Computed values

formula & symmetry & case & functional & remark & result \\
\hline
one rhodium atom incorporated on the titanium sublattice of C54-type TiSi2 at 4.7 Å below the silicon-terminated (111) face & - & a < b < c setting & r2SCAN+rVV10 on rescaled rev-vdW-DF2 geometries & the same calculation in rev-vdW-DF2 missed its lab check on pure metals; the clean surface is partly reconstructed & energy to replace one titanium atom with rhodium using the elemental solids as reservoirs 0.87 eV \\
hydroxylated m-HfO2(-111) with 2.3 terminal and 2.3 bridging OH groups per nm² & - & band of the O-H stretch of hydrogen-bonded OH bonded to two Hf (one mode per cell) at the reacting site before the step Mo(CO)6 → Mo(CO)5* + CO, 1.3 nm² supercell & r2SCAN+rVV10 & not checked against measurements & IR intensity per cell with the field normal to the surface 38 km/mol \\
ferroelectric orthorhombic ZrO2 & - & Zr-site Rh (Rh_Zr) & r2SCAN with HSE06 band edges & less sure for a partly filled d or f shell; the host's gap may be too narrow & ε(2+/+) − Ev 0.78 eV; Ec − ε(2+/+) 4.72 eV; ε(+/0) − Ev 1.41 eV; Ec − ε(+/0) 4.09 eV; ε(0/-) − Ev 2.10 eV; Ec − ε(0/-) 3.39 eV \\
a-Si3N4 slab terminated by NH2 (4.3 nm⁻²) and NH (4.3 nm⁻²) & - & reaction MoF6 → MoF5* + F* (opening one of the surface's Si-N bonds), in-plane cell area 1.16 nm², pressure of the gas 10 Pa & transition-state theory on optB88-vdW//r2SCAN+rVV10 & r2SCAN+rVV10 missed its lab check on sticking probabilities; its edge-sharing tetrahedra may be unusually reactive; one patch of a glass that a learned potential made; the slab has a lower form; with estimated vibrations & Arrhenius activation energy of the surface reaction starting from the adsorbed state at 250 °C 0.51 eV; log10[k(250 °C)/s⁻¹] for the adsorbed precursor state reacting 8.1; log10 of the rate constant of the reverse reaction in s⁻¹ at 250 °C 0.5; log₁₀ of the forward reaction rate per surface site (s⁻¹) at 250 °C, back reaction ignored 4.0 \\
α-cristobalite SiO2(101) with 4.9 F per nm² & - & Zr atom (bonded to 4 Cl, and to F of the surface) of intact adsorbed ZrCl4, coverage 0.61 per nm² & PBEsol ΔSCF on r2SCAN+rVV10 geometries & not checked against measurements; less sure for a transition metal in a compound & ΔBE(Zr 3d5/2) vs. gas-phase ZrCl4 (reference Zr bonded to 4 Cl) -0.63 eV \\
a-InGaZnO (In:Ga:Zn = 1:3:6) & - & O atom (bonded to 1 In, 1 Ga and 2 Zn; 3.65 Å from the defect) at an O vacancy (charge 0; the missing O was bonded to 2 Ga and 1 Zn; nearest metals Ga at 1.3 Å, Ga at 1.3 Å, Zn at 3.0 Å, Zn at 3.0 Å and Zn at 3.5 Å) & HSE06 on r2SCAN geometries & such values missed their lab check; a learned potential made the glass; includes a lasting rearrangement of the glass; the sign means little, as η is near 1 & ¹⁷O quadrupole coupling constant (C_Q) -2.22 MHz \\
the gas-phase reaction TiBr4 + H2 → TiHBr3 + HBr & - & - & r2SCAN-D4//PBE0-D3(BJ) & not checked against measurements & 298 K reaction enthalpy 182.5 kJ mol⁻¹ \\
gaseous Mo(C4H6)(CO) & - & name: (butadiene)(carbonyl)molybdenum & ωB97M-V without VV10//ωB97X-D3(BJ) & - & permanent dipole moment (PDM) 3.50 D \\
aqueous cleavage of the Si-H bond of SiH(SiH3)2-H (a cluster model of silicon) by water (helped by F⁻) & - & associative pathway, 3 additional explicit waters, etchant concentration 1 mol/L & DLPNO-CCSD(T)/CBS//B3LYP-D4 plus ωB97M-V/SMD solvation & this method missed its lab check & relative Gibbs energy of the pre-reactive complex (25 °C, separated reactants as zero) 32.5 kJ mol⁻¹; G_rel of the 1st TS (Si–O formation with 2-fold H transfer, 25 °C, separated reactants as reference) 111.1 kJ mol⁻¹; Gibbs free energy of the intermediate (adduct) relative to the separated reactants at 25 °C 107.7 kJ mol⁻¹; relative Gibbs free energy of transition state 2 at 25 °C (Si–H bond cleavage plus 2 H transfers, separated reactants = 0) 130.2 kJ mol⁻¹; G(product complex) − G(separated reactants) at 25 °C -21.0 kJ mol⁻¹ \\
interstitial B at the coincidence interface of RuAl(110) with Ti-terminated TiN(111) & - & one solute atom per 1.64 nm², matched at 13:21 surface cells, rotated by 11.3°, TiN strained by 1.7% and -1.2% & RPBE & the same calculation in r2SCAN missed its lab check; an idealized interface, with no sites tried inside the TiN; the conductor would break within itself first & Rice-Wang change in cleavage work per impurity atom (negative when embrittling), impurity left on the RuAl side of the cleaved interface -0.06 eV \\
aqueous [InCl4(H2O)2]⁻ ion & - & distorted coordination octahedron, total spin 0 & ωB97M-V/SMD//B3LYP-D4 with no outer waters & - & highest occupied molecular orbital (HOMO) energy -9.952 eV; energy of the lowest unoccupied molecular orbital (which may be diffuse) 0.178 eV; ΔE_solv (continuum model) -261.8 kJ mol⁻¹; electric dipole moment with respect to the center of mass 11.79 D \\
clean (0001) facet of Co & - & bis(cyclopentadienyl)cobalt adsorbed on a full inhibitor layer of acetylacetone (enol) (bound by Hacac → C5H7O2* + ½ H2; 2.7 per nm²), 1.47 nm² surface unit cell & optB88-vdW//r2SCAN+rVV10 & not checked against measurements & molecular E_ads, negative for exothermic adsorption -0.77 eV \\
the hcp Ru(0001) / 4 atomic planes of hcp Re(0001) / hcp Ru(0001) junction & - & listed from the bottom up, strained by up to 1.3%, close-packed rows parallel & r2SCAN meta-GGA & this method missed its lab check; an idealized interface & adhesion energy of the Re/upper Ru interface 5.98 J/m2 \\
surface reaction HCl_ad → Cl_ad + H_ad on Mo(110) in the presence of 8.0 preadsorbed N per nm² & - & 1.12 nm² surface supercell & optB88-vdW//rev-vdW-DF2 & the same calculation in rev-vdW-DF2 missed its lab check on clean surfaces' barriers & reverse barrier referenced to the products adsorbed separately 1.66 eV \\
F/Si(111) & - & reaction H2(g) + F* → H* + HF(g) (exchange with a surface group; the two bonds swap partners) at a surface Si atom, surface cell area 1.15 nm² & transition-state theory on HSE06-D3(BJ)//r2SCAN+rVV10 with a ωB97M-V cluster correction & not checked against measurements & log10 r (r in s⁻¹ per free site), from the gas phase at 1 Torr and 400 °C -12.9; log10 r (r in s⁻¹ per free site), from the gas phase at 1 Torr and 600 °C -9.0; log10 r (r in s⁻¹ per free site), from the gas phase at 1 Torr and 800 °C -6.5; log10 r (r in s⁻¹ per free site), from the gas phase at 1 Torr and 1000 °C -4.7 \\
SnF4(001) & - & reaction Sn(py)* + pyridine(g) → Sn(py)2* (py = pyridine) at a top Sn atom (originally bonded to 6 F), 1.65 nm² cell & r2SCAN+rVV10 & not checked against measurements; a state may be metastable & ΔE of ligand uptake -0.81 eV \\
one fluorine atom introduced into the amorphous WN structure & - & in one cell, at the highest saddle of the easiest endless path, with nearby atoms W 1.99, W 2.13, W 2.14, N 2.26, N 2.27 Å away & r2SCAN meta-GGA & a learned potential made the glass; no mode is imaginary here, as the unstable one also moves the host & ω_min of the three F vibrational modes in the frozen-host approximation 136 cm^-1; frozen-host F vibrational frequency ν2 (second of three in ascending order) 442 cm^-1; highest of the three F vibrational frequencies with host atoms fixed 601 cm^-1 \\
entrance-channel complex of the gas-phase TiF4 + SiH3N(CH3)2 → Ti(N(CH3)2)F3 + SiH3F exchange reaction & - & S = 0 & ωB97X-D3(BJ) & - & d(Si–F) for the bond formed by the reaction 2.94 angstrom; Mayer bond order for the silicon–fluorine bond established in the course of the reaction 0.00 \\
tetragonal (P42/nmc) HfO2 with Lu on 12.5% of the cation sites and Ta on 12.5% of the cation sites & - & stress-free, one quasi-random Hf24Lu4Ta4O64 cell & DFT (PBEsol) & not checked against measurements & shortest edge length of the pseudo-cubic unit cell 5.066 angstrom; second-longest pseudocubic lattice parameter 5.079 angstrom; max(apc, bpc, cpc) 5.156 angstrom \\
amorphous InGaZnO4 & - & O atom (bonded to 1 In, 1 Ga and 1 Zn; 3.63 Å from the defect) at interstitial H (charge +1; as a hydroxyl; nearest metals Ga at 2.4 Å, Zn at 2.6 Å, Ga at 2.6 Å, Ga at 3.1 Å and Zn at 3.1 Å) & LAK on r2SCAN geometries & such values missed their lab check; a learned potential made the glass & ¹⁷O quadrupole coupling constant (C_Q) 4.47 MHz \\
Y6Pt13Ga4 & Im-3m & crystal structure from r2SCAN & HSE06 hybrid DFT & - & ballistic conductance per unit area across the (001) plane 0.234 ×10¹⁵ S/m²; ballistic conductance per unit area across the (110) plane 0.238 ×10¹⁵ S/m²; ballistic conductance per unit area across the (111) plane 0.241 ×10¹⁵ S/m² \\
the reaction Al(CH3)2Cl2* + RhCl2* → Al(CH3)Cl2* + Rh(CH3)Cl2* on Al/Rh-terminated RhAl(110) & - & - & r2SCAN+rVV10//rev-vdW-DF2 & the same calculation in rev-vdW-DF2 missed its lab check; a lower path, on which other bonds change too, may exist & energy barrier measured from the isolated adsorbed reactants 1.16 eV \\
an isolated pair of neutral P and Xe atoms & - & lowest electronic state found, positive if the Xe end is positive & scalar-relativistic r2SCAN & - & net electric dipole at a pair distance of 3.25 Å 0.56 D; net electric dipole at a pair distance of 3.5 Å 0.33 D; net electric dipole at a pair distance of 3.75 Å 0.18 D \\
gas-phase dissociative ionization e⁻ + BaMe → Ba⁺ + CH3 + 2 e⁻ & - & - & r2SCAN-D4//ωB97X-D3(BJ) & not checked against measurements & 0 K thermochemical threshold energy 6.96 eV \\
fully OH-covered 4H-SiC(0001) with one OH on each top Si site & - & reaction O-H* + MoO2Cl2 → O-MoOCl2(OH)*, in-plane cell area 0.98 nm², pressure of the gas 10 Pa & transition-state theory on optB88-vdW//r2SCAN+rVV10 & r2SCAN+rVV10 missed its lab check on sticking probabilities; a higher saddle may lie on the way; a lower path may exist; an unconfirmed saddle; on the hexagonally stacked one of this polytype's two terraces; with estimated vibrations & log10[k(250 °C)/s⁻¹] for the adsorbed precursor state reacting -3.5 \\
a Si dangling bond (backed by two Si and one O) near the interface of HfO2 on Si(001) & - & 0.6 Å into the Si from interface 2, the lower (001) face of Si against HfO2, total charge +1, reaction: Si-H → bare Si + H in a nearby bond & r2SCAN meta-GGA & one path at one site in one model; only H's modes are counted; the same calculation in HSE06 missed its lab check & zero-point energy correction to the forward activation energy, with hydrogen -0.062 eV; zero-point energy correction to the forward activation energy, with deuterium -0.044 eV; ΔZPE‡_rev (H) -0.058 eV; change in reverse barrier height due to zero-point energy, D case -0.041 eV; ZPE(final state) − ZPE(initial state), H isotope -0.005 eV; ΔE_ZPE (reaction, D) -0.003 eV \\
gaseous OsS3 & - & name: osmium trisulfide & CCSD(T)//ωB97X-D3(BJ) & not checked against measurements & first vertical ionization energy 9.63 eV; adiabatic ionization potential 9.36 eV; vertical electron affinity 2.34 eV; EA (adiabatic) 2.56 eV; VDE (anion) 2.54 eV \\
the gas-phase dissociation W(CO)(NO) → W(NO) + CO & - & - & ωB97M-V//ωB97X-D3(BJ) & not checked against measurements; a ground state's spin is unsure; spin-contaminated & bond dissociation energy at 0 K 1.43 eV \\
gas-phase reaction Ge(dmamp)2 + HF → GeF(dmamp) + Hdmamp & - & dmamp: 1-dimethylamino-2-methyl-2-propoxo & transition-state theory on ωB97M-V//PBE0-D3(BJ) & not checked against measurements; the reactants first form a complex; the barrier from the reactants' complex may be much higher & log10 of the rate per molecule in s⁻¹ at a co-reactant partial pressure of 100 Pa and 200 °C 2.5; log10 of the rate per molecule in s⁻¹ at a co-reactant partial pressure of 100 Pa and 300 °C 2.4; log10 of the rate per molecule in s⁻¹ at a co-reactant partial pressure of 100 Pa and 400 °C 2.4 \\
RhSi & Pnma & (010) top surface, current along [100], single crystal with fully diffuse surfaces & r2SCAN + a Boltzmann size-effect model & not checked against measurements; its bulk resistivity comes from a calculation that missed its lab check & square-wire resistivity at 295 K and 5 nm linewidth 605 μΩ·cm; square-wire resistivity at 295 K and 10 nm linewidth 416 μΩ·cm; square-wire resistivity at 295 K and 20 nm linewidth 325 μΩ·cm \\
(110)-oriented copper with a clean surface & - & removal of one surface atom as Cu(g), surface unit cell of 0.72 nm² & RPBE//r2SCAN+rVV10 & not checked against measurements; an upper bound & energy required for removal at the least strongly held site found, any ligands being taken from the surface 3.31 eV \\
Ir(111) with one fcc-bound O atom per four top-layer Ir atoms (2×2 periodicity) & - & O atom (in O2; bonded to O, and to Ir of the surface) of reacted O3 (split into O2 (on Ir) and O (on Ir)), adsorption density 0.98 nm⁻² & RPBE ΔSCF on r2SCAN+rVV10 geometries & not checked against measurements; other products may be lower & core-level O 1s binding-energy shift (relative to O bonded to 2 O in gaseous O3, after adding the adsorbate-free surface's work function) -10.84 eV \\